DFT results

Compound & Case & Method & Remark & Stable charge across the gap of InP [e] \\
\hline
an In dangling bond (backed by two P and one O) with added F near the interface of Al2O3 on In-terminated InP(001) & 0.3 Å into the InP from interface 2, the lower cation-terminated (001) face of InP against Al2O3 & HSE06 hybrid DFT & one site in one model; shallow levels aren't counted; a lower structure may be missing; the passivant also bonds to other atoms & 0.00 \\